Calculated properties

compound, space group, system, functional, remark, result
Ru3CoNiAl5, P4mm, -, r2SCAN meta-GGA, -, lattice parameter along the a axis 2.954 Å; c-axis length 14.48 Å
GaFeN2, P-4m2, -, vdW-DF3-opt2, -, volume per atom 10.6 Å^3/atom
Mg2BiVO6, Cmcm, "Se substituting for O (4-fold site), 1 in 24", DSH, -, calculated width of the largest electronic gap close to E_F 4.875 eV; calculated HOMO-LUMO gap 4.875 eV
BaYCuSe3, Cmcm, "Cl_Se (4-fold site), 1 in 18", HSE06 hybrid DFT, -, calculated width of the largest electronic gap close to E_F 1.802 eV; calculated HOMO-LUMO gap 0.000 eV
Zr2TiNi, P4mm, -, HSEsol, -, calculated VBM–CBM gap 0.00 eV
Ca2HfPt7P3, F222, "Pd_Pt (site 2 of 4), 1 in 14", DFT (PBEsol), -, energy of substitution 0.23 eV
Mg2TiGa, P4/mmm, -, optB88-vdW, -, electronic density of states near the Fermi level (within about 0.4 eV) 0.568 states/eV per atom
BeCdGe2As4, I-4, -, DFT (PBEsol), -, directionally averaged hole effective mass (harmonic mean) 0.084 m₀; VRH shear modulus G 38.43 GPa; Young's modulus (Voigt–Reuss–Hill average) 97.01 GPa; maximum zone-centre phonon frequency ω_max of the modelled cell 484.5 cm⁻¹; enthalpy of mixing ΔH_mix from the I-42d end members CdGeAs2 and BeGeAs2 32.31 meV/atom; Hill-averaged Poisson ratio 0.262
ordered GeS0.5Se0.25Te0.25 (010), P2_1/m, 5.9 Å film, WC, doubtful: it includes the strain energy of another functional's geometry, γ_surf 0.40 J/m²
Hf3Ta2S2Se8, Cm, "neutral Ta vacancy (next to 1 S and 5 Se), 30-atom cell", rev-vdW-DF2, -, electronic density of states near the Fermi level (within about 0.4 eV) 0.268 states/eV per atom
Ca3Mg6Sb2PAs3, P31m, -, HLE17, -, effective mass of electrons 0.44 m₀
NbVSi (001), Pnma, 11.8 Å film, DFT (PBEsol), -, electronic density of states near the Fermi level (within about 0.2 eV) 0.645 states/eV per atom
Y2VIr3, R-3m, "Ta_V, 1 in 4", r2SCAN+SOC, -, energy of substitution -0.19 eV
Pt6Cu5Sb, Immm, -, PET-OMat-S (machine-learned potential), -, volume per atom 14.5 Å^3/atom
CaYRh4Sn2, P-6m2, -, DFT (PBEsol), -, calculated VBM–CBM gap 0.00 eV
Rb2KRhF6, Fm-3m, -, B1WC, -, calculated width of the largest electronic gap close to E_F 4.282 eV; calculated HOMO-LUMO gap 4.282 eV